Computed values

α-cristobalite SiO2(101) with 4.9 single silanols per nm², band of the bend of CH bonded to two C and Hf (mixed with the C-C stretch of CH bonded to two C and Hf; the 3rd highest in wavenumber of 5 such; 2 modes per cell) at the reacting site after the step O-H* + Hf(MeCp)2Me(OMe) → O-Hf(MeCp)2(OMe)* + CH4, 1.6 nm² cell; DFT (PBEsol) (remark: not checked against measurements; the product may have lower forms; rough, from few k-points); sum of the two in-plane components of the infrared intensity per cell: 8.0 km/mol
H/Si(100)-(2×1) at 1 ML coverage (one H on each dimerized Si), band of the bend of CH bonded to two C and Hf (the 6th highest in wavenumber of 6 such; 3 modes per cell) at the reacting site after the step Si-H* + HfCp(NMe2)3 → Si-Hf(C5H5)(NMe2)2* + HNMe2, 1.2 nm² cell; r²SCAN+rVV10 (remark: not checked against measurements; this method's intensities are noisy on Si and Ge, and weak ones by twofold or more; the product may have lower forms); out-of-plane IR intensity per cell: 21 km/mol
hydroxylated α-Al2O3(0001), with 15.3 bridging OH per nm², band of the antisymmetric Mo-F stretch of F bonded to Mo (mixed with the bend of OH bonded to two Al; the lower in wavenumber of 2 such; one mode per cell) at the reacting site after the step O-H* + MoF6 → O-MoF5* + HF, 1.4 nm² cell; r²SCAN+rVV10 (remark: not checked against measurements; the product may have lower forms; less sure, as it couples to atoms that were held); out-of-plane IR intensity per cell: 1.9 km/mol
bare β-Si3N4(0001), band of the skeletal bend at N bonded to two C and Hf (mixed with the skeletal bend at Hf bonded to four N and Si; one mode per cell) at the reacting site after the step Hf(NEtMe)4 → Hf(NEtMe)3* + NEtMe*, 1.5 nm² cell; DFT (PBEsol) (remark: not checked against measurements; the product may have lower forms); out-of-plane IR intensity per cell: 0.1 km/mol